Relaxed structures from a DFT study of atomic H adsorbed on Si-terminated IrSi(011) (axes b < a < c) precovered with 10.2 H per nm²

They can include metastable forms and reference structures, such as a clean host or a free molecule. Learned potentials proposed many of the starting structures, and made any amorphous part.

A slab (H17Ir48Si48), relaxed in rev-vdW-DF2 with the first 48 atoms held:
113
Lattice="13.176 0 0 -5.5698 11.9409 0 0 0 22.5" pbc="T T F"
Si 6.923 2.416 6
Si -0.296 2.818 6
Si 2.237 5.401 6
Si 8.194 5.803 6
Si -2.449 8.386 6
Si 3.507 8.788 6
Si 6.04 11.371 6
Si -1.179 11.774 6
Ir 0.398 0.6 6.788
Ir 4.62 2.107 6.788
Ir 8.888 3.585 6.788
Ir -0.066 5.092 6.788
Ir 4.201 6.571 6.788
Ir 8.423 8.078 6.788
Ir -0.485 9.556 6.788
Ir 3.737 11.063 6.788
Ir 6.696 0.194 7.05
Ir 10.963 1.672 7.05
Ir 2.009 3.179 7.05
Ir 6.277 4.657 7.05
Ir -2.677 6.164 7.05
Ir 1.59 7.643 7.05
Ir 5.812 9.15 7.05
Ir -3.096 10.628 7.05
Si 2.703 0.961 7.837
Si 8.66 1.364 7.837
Si 11.193 3.947 7.837
Si 3.973 4.349 7.837
Si 6.506 6.932 7.837
Si -0.713 7.334 7.837
Si 1.82 9.917 7.837
Si 7.777 10.319 7.837
Si 12.434 0.724 8.916
Si 5.215 1.126 8.916
Si 7.747 3.709 8.916
Si 0.528 4.111 8.916
Si 3.061 6.694 8.916
Si 9.018 7.096 8.916
Si -1.625 9.68 8.916
Si 4.331 10.082 8.916
Ir 10.131 0.415 9.704
Ir 1.222 1.894 9.704
Ir 5.444 3.401 9.704
Ir 9.712 4.879 9.704
Ir 0.758 6.386 9.704
Ir 5.025 7.864 9.704
Ir -3.929 9.371 9.704
Ir 0.339 10.849 9.704
Ir 7.502 1.471 9.908
Ir 2.81 4.451 9.905
Ir 7.095 5.925 9.907
Ir -1.877 7.455 9.9
Ir 2.408 8.909 9.907
Ir 6.615 10.426 9.906
Ir -2.279 11.897 9.908
Ir -1.376 2.973 9.982
Si -1.183 5.277 10.636
Si 4.799 5.619 10.649
Si 0.118 8.609 10.642
Si 3.51 2.247 10.655
Si 9.492 2.626 10.663
Si 7.309 8.218 10.651
Si 2.625 11.202 10.651
Si -4.574 11.585 10.652
Si 1.301 5.31 11.849
Si 0.049 1.917 11.869
Si 6.003 2.361 11.861
Si 8.539 4.93 11.864
Si 3.848 7.915 11.861
Si -3.382 8.334 11.861
Si -0.832 10.92 11.858
Si 5.114 11.315 11.869
Ir 6.696 0.158 12.508
Ir 2.014 3.119 12.507
Ir 6.251 4.636 12.508
Ir -2.678 6.129 12.486
Ir 1.549 7.593 12.499
Ir 5.802 9.108 12.509
Ir -3.118 10.604 12.51
Ir 4.057 1.187 12.634
Ir 10.93 1.619 12.562
Ir 8.3 2.67 12.636
Ir -0.673 4.083 12.643
Ir 3.607 5.652 12.625
Ir 7.852 7.152 12.627
Ir -1.076 8.659 12.613
Ir 3.157 10.126 12.626
Ir 7.42 11.611 12.637
Si 8.976 0.445 13.546
Si 1.765 0.851 13.541
Si 4.301 3.452 13.534
Si -0.422 6.463 13.498
Si 5.558 6.834 13.53
Si 8.096 9.41 13.537
Si 0.875 9.818 13.523
Si 10.237 3.838 13.559
H 6.465 0.374 14.079
H 11.223 1.497 14.131
H 1.871 3.31 14.088
H 6.548 4.525 14.079
H -2.903 6.338 14.061
H 1.86 7.495 14.067
H 5.574 9.332 14.08
H -2.815 10.483 14.079
H -0.376 4.256 14.214
H 9.043 0.395 15.042
H 1.693 0.923 15.037
H 4.395 3.412 15.029
H 10.102 3.974 15.043
H -0.334 6.423 14.99
H 5.48 6.901 15.025
H 8.199 9.365 15.031
H 0.801 9.88 15.019

A slab (H17Ir48Si48), relaxed in rev-vdW-DF2 with the first 48 atoms held:
113
Lattice="13.176 0 0 -5.5698 11.9409 0 0 0 22.5" pbc="T T F"
Si 6.923 2.416 6
Si -0.296 2.818 6
Si 2.237 5.401 6
Si 8.194 5.803 6
Si -2.449 8.386 6
Si 3.507 8.788 6
Si 6.04 11.371 6
Si -1.179 11.774 6
Ir 0.398 0.6 6.788
Ir 4.62 2.107 6.788
Ir 8.888 3.585 6.788
Ir -0.066 5.092 6.788
Ir 4.201 6.571 6.788
Ir 8.423 8.078 6.788
Ir -0.485 9.556 6.788
Ir 3.737 11.063 6.788
Ir 6.696 0.194 7.05
Ir 10.963 1.672 7.05
Ir 2.009 3.179 7.05
Ir 6.277 4.657 7.05
Ir -2.677 6.164 7.05
Ir 1.59 7.643 7.05
Ir 5.812 9.15 7.05
Ir -3.096 10.628 7.05
Si 2.703 0.961 7.837
Si 8.66 1.364 7.837
Si 11.193 3.947 7.837
Si 3.973 4.349 7.837
Si 6.506 6.932 7.837
Si -0.713 7.334 7.837
Si 1.82 9.917 7.837
Si 7.777 10.319 7.837
Si 12.434 0.724 8.916
Si 5.215 1.126 8.916
Si 7.747 3.709 8.916
Si 0.528 4.111 8.916
Si 3.061 6.694 8.916
Si 9.018 7.096 8.916
Si -1.625 9.68 8.916
Si 4.331 10.082 8.916
Ir 10.131 0.415 9.704
Ir 1.222 1.894 9.704
Ir 5.444 3.401 9.704
Ir 9.712 4.879 9.704
Ir 0.758 6.386 9.704
Ir 5.025 7.864 9.704
Ir -3.929 9.371 9.704
Ir 0.339 10.849 9.704
Ir 7.497 1.485 9.9
Ir 11.781 2.939 9.907
Ir 2.812 4.456 9.907
Ir 7.094 5.927 9.908
Ir -1.87 7.442 9.909
Ir 6.614 10.422 9.905
Ir -2.278 11.896 9.908
Ir 2.427 8.944 9.983
Si 9.491 2.639 10.642
Si 2.621 11.248 10.636
Si -4.574 11.59 10.65
Si 3.506 2.248 10.652
Si -1.178 5.232 10.652
Si 4.8 5.616 10.654
Si 7.314 8.218 10.656
Si 0.119 8.597 10.665
Si 5.104 11.282 11.85
Si 0.046 1.947 11.862
Si 5.992 2.365 11.861
Si 8.542 4.952 11.858
Si 1.312 5.348 11.87
Si 3.853 7.889 11.87
Si -3.368 8.334 11.861
Si -0.833 10.903 11.865
Ir 6.695 0.162 12.487
Ir 10.923 1.625 12.499
Ir 2 3.14 12.51
Ir 6.256 4.636 12.511
Ir -2.676 6.131 12.51
Ir 5.818 9.091 12.508
Ir -3.121 10.609 12.509
Ir 4.05 1.184 12.628
Ir 8.298 2.691 12.614
Ir -0.645 4.157 12.627
Ir 3.618 5.643 12.639
Ir 7.862 7.16 12.635
Ir 1.559 7.593 12.567
Ir -1.072 8.642 12.637
Ir 3.13 10.056 12.643
Ir 7.41 11.625 12.626
Si 8.952 0.495 13.498
Si 1.756 0.866 13.531
Si 4.294 3.442 13.537
Si 10.249 3.85 13.524
Si -0.396 6.417 13.548
Si 5.569 6.824 13.543
Si 8.105 9.425 13.535
Si 0.865 9.811 13.561
H 6.47 0.371 14.061
H 11.233 1.526 14.067
H 1.772 3.364 14.081
H 6.559 4.515 14.08
H -2.907 6.347 14.081
H 1.852 7.47 14.135
H 5.674 9.282 14.089
H -2.824 10.498 14.08
H 3.425 10.229 14.215
H 9.041 0.454 14.989
H 1.678 0.933 15.026
H 4.397 3.397 15.032
H 10.176 3.911 15.02
H -0.331 6.367 15.044
H 5.498 6.895 15.038
H 8.199 9.384 15.03
H 0.73 9.949 15.044

A slab (H17Ir48Si48), relaxed in rev-vdW-DF2 with the first 48 atoms held:
113
Lattice="13.176 0 0 -5.5698 11.9409 0 0 0 22.5" pbc="T T F"
Si 6.923 2.416 6
Si -0.296 2.818 6
Si 2.237 5.401 6
Si 8.194 5.803 6
Si -2.449 8.386 6
Si 3.507 8.788 6
Si 6.04 11.371 6
Si -1.179 11.774 6
Ir 0.398 0.6 6.788
Ir 4.62 2.107 6.788
Ir 8.888 3.585 6.788
Ir -0.066 5.092 6.788
Ir 4.201 6.571 6.788
Ir 8.423 8.078 6.788
Ir -0.485 9.556 6.788
Ir 3.737 11.063 6.788
Ir 6.696 0.194 7.05
Ir 10.963 1.672 7.05
Ir 2.009 3.179 7.05
Ir 6.277 4.657 7.05
Ir -2.677 6.164 7.05
Ir 1.59 7.643 7.05
Ir 5.812 9.15 7.05
Ir -3.096 10.628 7.05
Si 2.703 0.961 7.837
Si 8.66 1.364 7.837
Si 11.193 3.947 7.837
Si 3.973 4.349 7.837
Si 6.506 6.932 7.837
Si -0.713 7.334 7.837
Si 1.82 9.917 7.837
Si 7.777 10.319 7.837
Si 12.434 0.724 8.916
Si 5.215 1.126 8.916
Si 7.747 3.709 8.916
Si 0.528 4.111 8.916
Si 3.061 6.694 8.916
Si 9.018 7.096 8.916
Si -1.625 9.68 8.916
Si 4.331 10.082 8.916
Ir 10.131 0.415 9.704
Ir 1.222 1.894 9.704
Ir 5.444 3.401 9.704
Ir 9.712 4.879 9.704
Ir 0.758 6.386 9.704
Ir 5.025 7.864 9.704
Ir -3.929 9.371 9.704
Ir 0.339 10.849 9.704
Ir 7.502 1.471 9.908
Ir 2.81 4.451 9.905
Ir 7.094 5.925 9.907
Ir -1.877 7.455 9.9
Ir 2.408 8.909 9.907
Ir 6.615 10.426 9.906
Ir -2.279 11.897 9.908
Ir -1.376 2.974 9.983
Si -1.183 5.278 10.636
Si 4.799 5.619 10.65
Si 0.118 8.609 10.642
Si 3.51 2.247 10.655
Si 9.491 2.627 10.663
Si 7.309 8.217 10.651
Si 2.625 11.202 10.652
Si -4.573 11.585 10.653
Si 1.303 5.311 11.849
Si 0.049 1.917 11.868
Si 6.004 2.362 11.861
Si 8.539 4.931 11.864
Si 3.848 7.916 11.862
Si -3.382 8.334 11.861
Si -0.832 10.921 11.858
Si 5.115 11.315 11.869
Ir 6.696 0.159 12.509
Ir 2.014 3.12 12.507
Ir 6.251 4.636 12.508
Ir -2.678 6.13 12.488
Ir 1.549 7.594 12.5
Ir 5.803 9.108 12.51
Ir -3.118 10.605 12.51
Ir 4.057 1.188 12.634
Ir 10.93 1.62 12.56
Ir 8.301 2.671 12.636
Ir -0.671 4.086 12.643
Ir 3.607 5.653 12.626
Ir 7.852 7.153 12.627
Ir -1.075 8.659 12.613
Ir 3.158 10.127 12.627
Ir 7.42 11.612 12.638
Si 8.976 0.446 13.546
Si 1.764 0.853 13.542
Si 4.301 3.452 13.535
Si -0.421 6.464 13.498
Si 5.558 6.835 13.531
Si 8.097 9.411 13.537
Si 0.875 9.82 13.524
Si 10.237 3.838 13.559
H 6.465 0.376 14.08
H 11.223 1.497 14.129
H 1.872 3.312 14.088
H 6.548 4.525 14.079
H -2.901 6.336 14.062
H 1.862 7.496 14.069
H 5.574 9.333 14.081
H -2.815 10.483 14.08
H -0.376 4.265 14.216
H 9.044 0.397 15.042
H 1.691 0.924 15.037
H 4.395 3.413 15.03
H 10.106 3.974 15.043
H -0.336 6.427 14.99
H 5.481 6.902 15.026
H 8.2 9.366 15.032
H 0.801 9.881 15.02

A slab (H17Ir48Si48), relaxed in rev-vdW-DF2 with the first 48 atoms held:
113
Lattice="13.176 0 0 -5.5698 11.9409 0 0 0 22.5" pbc="T T F"
Si 6.923 2.416 6
Si -0.296 2.818 6
Si 2.237 5.401 6
Si 8.194 5.803 6
Si -2.449 8.386 6
Si 3.507 8.788 6
Si 6.04 11.371 6
Si -1.179 11.774 6
Ir 0.398 0.6 6.788
Ir 4.62 2.107 6.788
Ir 8.888 3.585 6.788
Ir -0.066 5.092 6.788
Ir 4.201 6.571 6.788
Ir 8.423 8.078 6.788
Ir -0.485 9.556 6.788
Ir 3.737 11.063 6.788
Ir 6.696 0.194 7.05
Ir 10.963 1.672 7.05
Ir 2.009 3.179 7.05
Ir 6.277 4.657 7.05
Ir -2.677 6.164 7.05
Ir 1.59 7.643 7.05
Ir 5.812 9.15 7.05
Ir -3.096 10.628 7.05
Si 2.703 0.961 7.837
Si 8.66 1.364 7.837
Si 11.193 3.947 7.837
Si 3.973 4.349 7.837
Si 6.506 6.932 7.837
Si -0.713 7.334 7.837
Si 1.82 9.917 7.837
Si 7.777 10.319 7.837
Si 12.434 0.724 8.916
Si 5.215 1.126 8.916
Si 7.747 3.709 8.916
Si 0.528 4.111 8.916
Si 3.061 6.694 8.916
Si 9.018 7.096 8.916
Si -1.625 9.68 8.916
Si 4.331 10.082 8.916
Ir 10.131 0.415 9.704
Ir 1.222 1.894 9.704
Ir 5.444 3.401 9.704
Ir 9.712 4.879 9.704
Ir 0.758 6.386 9.704
Ir 5.025 7.864 9.704
Ir -3.929 9.371 9.704
Ir 0.339 10.849 9.704
Ir 7.499 1.47 9.924
Ir 11.782 2.94 9.916
Ir 2.807 4.467 9.899
Ir 7.089 5.927 9.911
Ir -1.878 7.436 9.914
Ir 2.406 8.908 9.905
Ir 6.639 10.455 9.983
Ir -2.245 11.933 9.976
Si 3.504 2.297 10.629
Si 9.489 2.627 10.642
Si 4.798 5.622 10.643
Si -4.527 11.598 10.649
Si -1.18 5.235 10.653
Si 7.297 8.218 10.672
Si 0.112 8.598 10.652
Si 2.618 11.198 10.654
Si 5.99 2.328 11.847
Si 8.491 4.966 11.818
Si 0.02 1.912 11.856
Si 1.29 5.332 11.855
Si 3.854 7.923 11.862
Si -3.393 8.323 11.873
Si -0.833 10.864 11.867
Si 5.078 11.283 11.863
Ir 6.695 0.136 12.519
Ir 10.912 1.611 12.526
Ir 1.985 3.114 12.484
Ir 6.221 4.606 12.509
Ir 1.56 7.606 12.508
Ir -3.135 10.576 12.536
Ir 4.02 1.096 12.624
Ir 8.303 2.675 12.648
Ir -0.654 4.158 12.644
Ir 3.589 5.651 12.609
Ir -2.702 6.13 12.569
Ir 7.827 7.143 12.647
Ir -1.081 8.619 12.635
Ir 5.778 9.089 12.58
Ir 3.139 10.121 12.635
Ir 7.347 11.543 12.648
Si 10.226 3.852 13.306
Si 1.771 0.83 13.523
Si 4.249 3.466 13.495
Si -0.385 6.43 13.546
Si 5.527 6.816 13.545
Si 0.863 9.796 13.545
Si 8.958 0.434 13.551
Si 8.079 9.388 13.579
H 6.539 0.324 14.099
H 11.132 1.511 14.107
H 1.768 3.343 14.055
H 6.527 4.506 14.077
H -2.951 6.433 14.125
H 1.878 7.49 14.075
H 5.539 9.303 14.147
H -2.852 10.455 14.108
H 4.317 1.269 14.197
H 7.352 11.85 14.227
H 9.059 0.395 15.045
H 1.642 0.957 15.004
H 4.33 3.423 14.987
H -0.266 6.375 15.038
H 5.446 6.846 15.041
H 0.785 9.867 15.04
H 8.24 9.315 15.064

A slab (H17Ir48Si48), relaxed in rev-vdW-DF2 with the first 48 atoms held:
113
Lattice="13.176 0 0 -5.5698 11.9409 0 0 0 22.5" pbc="T T F"
Si 6.923 2.416 6
Si -0.296 2.818 6
Si 2.237 5.401 6
Si 8.194 5.803 6
Si -2.449 8.386 6
Si 3.507 8.788 6
Si 6.04 11.371 6
Si -1.179 11.774 6
Ir 0.398 0.6 6.788
Ir 4.62 2.107 6.788
Ir 8.888 3.585 6.788
Ir -0.066 5.092 6.788
Ir 4.201 6.571 6.788
Ir 8.423 8.078 6.788
Ir -0.485 9.556 6.788
Ir 3.737 11.063 6.788
Ir 6.696 0.194 7.05
Ir 10.963 1.672 7.05
Ir 2.009 3.179 7.05
Ir 6.277 4.657 7.05
Ir -2.677 6.164 7.05
Ir 1.59 7.643 7.05
Ir 5.812 9.15 7.05
Ir -3.096 10.628 7.05
Si 2.703 0.961 7.837
Si 8.66 1.364 7.837
Si 11.193 3.947 7.837
Si 3.973 4.349 7.837
Si 6.506 6.932 7.837
Si -0.713 7.334 7.837
Si 1.82 9.917 7.837
Si 7.777 10.319 7.837
Si 12.434 0.724 8.916
Si 5.215 1.126 8.916
Si 7.747 3.709 8.916
Si 0.528 4.111 8.916
Si 3.061 6.694 8.916
Si 9.018 7.096 8.916
Si -1.625 9.68 8.916
Si 4.331 10.082 8.916
Ir 10.131 0.415 9.704
Ir 1.222 1.894 9.704
Ir 5.444 3.401 9.704
Ir 9.712 4.879 9.704
Ir 0.758 6.386 9.704
Ir 5.025 7.864 9.704
Ir -3.929 9.371 9.704
Ir 0.339 10.849 9.704
Ir 7.496 1.485 9.898
Ir 11.779 2.933 9.904
Ir 2.81 4.452 9.908
Ir 7.093 5.931 9.909
Ir -1.875 7.44 9.901
Ir -2.259 11.895 9.855
Ir 2.426 8.94 9.983
Ir 6.636 10.454 9.976
Si 9.488 2.642 10.644
Si 2.614 11.245 10.632
Si -4.521 11.596 10.639
Si 3.507 2.24 10.65
Si -1.183 5.231 10.65
Si 4.798 5.613 10.652
Si 7.306 8.221 10.673
Si 0.113 8.598 10.662
Si 0.013 1.907 11.86
Si 5.983 2.361 11.859
Si 8.532 4.957 11.858
Si 1.302 5.319 11.868
Si 3.851 7.88 11.874
Si -3.386 8.346 11.893
Si -0.857 10.892 11.875
Si 5.063 11.256 11.853
Ir -3.174 10.665 12.391
Ir 6.686 0.149 12.476
Ir 10.88 1.623 12.496
Ir 1.976 3.094 12.505
Ir 6.245 4.636 12.51
Ir -2.681 6.131 12.508
Ir 1.546 7.577 12.543
Ir 4.055 1.175 12.626
Ir 8.278 2.696 12.609
Ir -0.656 4.14 12.618
Ir 3.598 5.623 12.63
Ir 7.855 7.157 12.645
Ir -1.098 8.641 12.63
Ir 5.796 9.062 12.566
Ir 3.109 10.043 12.643
Ir 7.318 11.559 12.642
Si 8.921 0.49 13.5
Si 1.8 0.798 13.532
Si 4.279 3.43 13.534
Si 10.235 3.854 13.519
Si -0.406 6.41 13.538
Si 5.546 6.805 13.557
Si 8.139 9.433 13.562
Si 0.839 9.797 13.555
H 6.459 0.352 14.051
H 11.124 1.589 14.075
H 1.752 3.326 14.075
H 6.548 4.506 14.079
H -2.908 6.343 14.08
H 1.837 7.459 14.113
H 5.658 9.242 14.146
H 3.415 10.23 14.211
H 7.345 11.916 14.21
H 9.003 0.452 14.992
H 1.684 0.906 15.02
H 4.374 3.4 15.03
H 10.154 3.915 15.014
H -0.33 6.361 15.033
H 8.308 9.359 15.049
H 0.711 9.929 15.039
H 5.471 6.84 15.053
